Simulation summary

Q: What does r²SCAN give for La2AuSi3 (space group P-6m2) (remark: doubtful)?
A: The λe-ph is 0.667.